CCSD(T)//ωB97X-D3(BJ) run on CF3-loss channel giving rearranged [CF3CHOH]⁻ in gas-phase DEA to (CF3)2CHOH, parent molecule: hexafluoroisopropanol (remark: not checked against measurements) finished: 0 K thermochemical limit for the reaction = 1.47 eV
ωB97M-V//ωB97X-D3(BJ) run on electron-impact dissociative attachment of SiH3F gas forming SiH2F and H⁻ (remark: not checked against measurements) finished: 0 K thermochemical limit for the reaction = 3.24 eV
r²SCAN-D4//ωB97X-D3(BJ) run on the gas-phase dissociative ionization e⁻ + SiH(NHtBu)2 → SiH(NHtBu)⁺ + NHtBu + 2 e⁻ (remark: not checked against measurements) finished: 0 K thermochemical limit for the reaction = 10.20 eV
r²SCAN-D4//ωB97X-D3(BJ) run on electron-impact dissociative attachment of GaHF gas forming GaF and H⁻ (remark: not checked against measurements) finished: 0 K thermochemical limit for the reaction = 0.32 eV
CCSD(T)//ωB97X-D3(BJ) run on gas-phase dissociative electron attachment e⁻ + RhMeF → RhF⁻ + CH3 (remark: not checked against measurements; a ground state's spin is unsure) finished: 0 K thermochemical limit for the reaction = 0.91 eV
CCSD(T)//ωB97X-D3(BJ) run on gas-phase ion-pair formation e⁻ + AlBr3(SMe2) → AlBr2(SMe2)⁺ + Br⁻ + e⁻ (remark: not checked against measurements) finished: 0 K thermochemical limit for the reaction = 7.17 eV
B2GP-PLYP-D3(BJ)//ωB97X-D3(BJ) run on the gas-phase dissociative electron attachment e⁻ + ZrF4(SMe2) → ZrF4⁻ + Me2S (remark: not checked against measurements) finished: 0 K thermochemical limit for the reaction = 0.25 eV
CCSD(T)//ωB97X-D3(BJ) run on the gas-phase dissociative electron attachment e⁻ + GaFCl2 → GaFCl⁻ + Cl (remark: not checked against measurements) finished: 0 K thermochemical limit for the reaction = 1.15 eV
CCSD(T)//ωB97X-D3(BJ) run on gas-phase dissociative electron attachment e⁻ + OiPr → iPr + O⁻, parent molecule: isopropoxyl radical (remark: not checked against measurements) finished: 0 K thermochemical limit for the reaction = 2.47 eV
CCSD(T)//ωB97X-D3(BJ) run on electron-impact ion-pair formation from gas-phase SeH(NCO) yielding SeH⁺ and NCO⁻ (remark: not checked against measurements) finished: 0 K thermochemical limit for the reaction = 8.65 eV
r²SCAN-D4//ωB97X-D3(BJ) run on electron-impact dissociative attachment of OsOF3 gas forming OsF3 and O⁻ (remark: not checked against measurements) finished: 0 K thermochemical limit for the reaction = 4.29 eV
PBE0-D3(BJ)//ωB97X-D3(BJ) run on fragmentation of gaseous ReO(OH) into ReO and OH⁻ upon electron capture (remark: not checked against measurements; a ground state's spin is unsure; lacks the spin-orbit correction) finished: 0 K thermochemical limit for the reaction = 3.45 eV
ωB97M-V//ωB97X-D3(BJ) run on gas-phase ion-pair formation e⁻ + GeMeCl2 → GeMeCl⁺ + Cl⁻ + e⁻ (remark: not checked against measurements) finished: 0 K thermochemical limit for the reaction = 7.77 eV
r²SCAN-D4//ωB97X-D3(BJ) run on gas-phase dipolar dissociation e⁻ + CF3SO3H → SO2(OH)⁻ + CF3⁺ + e⁻, parent molecule: trifluoromethanesulfonic acid (remark: not checked against measurements) finished: 0 K thermochemical limit for the reaction = 8.75 eV
ωB97M-V//ωB97X-D3(BJ) run on gas-phase dipolar dissociation e⁻ + MnCl(CO)3 → MnCl(CO)2⁻ + CO⁺ + e⁻ (remark: not checked against measurements; the double hybrid and the other functionals disagree; a ground state's spin is unsure; spin-contaminated) finished: 0 K thermochemical limit for the reaction = 13.22 eV
ωB97M-V//ωB97X-D3(BJ) run on fragmentation of gaseous TiCl2(OH) into TiCl2 and OH⁻ upon electron capture (remark: not checked against measurements) finished: 0 K thermochemical limit for the reaction = 3.16 eV
CCSD(T)//ωB97X-D3(BJ) run on the gas-phase dissociative ionization e⁻ + SeO2F → SeOF + O⁺ + 2 e⁻ (remark: not checked against measurements) finished: 0 K thermochemical limit for the reaction = 16.00 eV
r²SCAN-D4//ωB97X-D3(BJ) run on the gas-phase dissociative ionization e⁻ + BH(NMe3) → B(NMe3)⁺ + H + 2 e⁻ (remark: not checked against measurements; a ground state's spin is unsure) finished: 0 K thermochemical limit for the reaction = 8.90 eV
B2GP-PLYP-D3(BJ)//ωB97X-D3(BJ) run on the gas-phase dissociative electron attachment e⁻ + Ta(iPr)Cl4 → TaCl4⁻ + iPr (remark: not checked against measurements; a ground state's spin is unsure) finished: 0 K thermochemical limit for the reaction = 0.48 eV
ωB97M-V//ωB97X-D3(BJ) run on the gas-phase ion-pair formation e⁻ + HfCl(OEt) → Hf(OEt)⁺ + Cl⁻ + e⁻ (remark: not checked against measurements; the spin-orbit correction may lower a closed shell slightly too much) finished: 0 K thermochemical limit for the reaction = 7.68 eV
PBE0-D3(BJ)//ωB97X-D3(BJ) run on the gas-phase dissociative ionization e⁻ + Htriaz → triaz⁺ + H + 2 e⁻, parent molecule: 1,3-diisopropyltriazene, triaz: the neutral radical of the 1,3-diisopropyltriazenido ligand finished: 0 K thermochemical limit for the reaction = 10.20 eV
B2GP-PLYP-D3(BJ)//ωB97X-D3(BJ) run on CHFCN + H⁺ + 2e⁻ channel in the electron ionization of gas-phase CH2FCN, parent molecule: fluoroacetonitrile (remark: this method's mean absolute error is over its lab check's limit) finished: 0 K thermochemical limit for the reaction = 17.45 eV
ωB97M-V//ωB97X-D3(BJ) run on gas-phase dissociative electron attachment e⁻ + HfCl4(thf) → HfCl3(thf)⁻ + Cl, thf: tetrahydrofuran (remark: not checked against measurements) finished: 0 K thermochemical limit for the reaction = 4.45 eV
PBE0-D3(BJ)//ωB97X-D3(BJ) run on electron-impact cracking of CoOF gas to CoF⁺ + O + 2e⁻ (remark: not checked against measurements) finished: 0 K thermochemical limit for the reaction = 13.01 eV
PBE0-D3(BJ)//ωB97X-D3(BJ) run on gas-phase electron-impact dissociative ionization e + C2H4 → CH2⁺ + CH2 + 2e, parent molecule: ethylene finished: 0 K thermochemical limit for the reaction = 17.70 eV
B2GP-PLYP-D3(BJ)//ωB97X-D3(BJ) run on electron-impact cracking of AlF2Br gas to AlF2⁺ + Br + 2e⁻ (remark: not checked against measurements) finished: 0 K thermochemical limit for the reaction = 12.89 eV
B2GP-PLYP-D3(BJ)//ωB97X-D3(BJ) run on the gas-phase dissociative ionization e⁻ + OsOCl → OsCl + O⁺ + 2 e⁻ (remark: not checked against measurements) finished: 0 K thermochemical limit for the reaction = 19.91 eV
PBE0-D3(BJ)//ωB97X-D3(BJ) run on gas-phase dissociative ionization e⁻ + TaEtCl3 → TaCl3⁺ + C2H5 + 2 e⁻ (remark: not checked against measurements) finished: 0 K thermochemical limit for the reaction = 10.24 eV
CCSD(T)//ωB97X-D3(BJ) run on ion-pair production in the gas phase (e + CdBr2 → CdBr⁺ + Br⁻ + e) (remark: not checked against measurements) finished: 0 K thermochemical limit for the reaction = 8.58 eV
PBE0-D3(BJ)//ωB97X-D3(BJ) run on reaction Sb(SH)2(g) + e⁻ → Sb(SH)⁺(g) + SH(g) + 2e⁻ (remark: not checked against measurements) finished: 0 K thermochemical limit for the reaction = 10.39 eV
B2GP-PLYP-D3(BJ)//ωB97X-D3(BJ) run on gas-phase dissociative electron attachment e⁻ + WO2(NMe2)2 → WO(NMe2)2 + O⁻ (remark: not checked against measurements) finished: 0 K thermochemical limit for the reaction = 5.91 eV
ωB97M-V//ωB97X-D3(BJ) run on electron-impact ion-pair formation from gas-phase ScCl2(SH) yielding ScCl2⁺ and SH⁻ (remark: not checked against measurements) finished: 0 K thermochemical limit for the reaction = 8.78 eV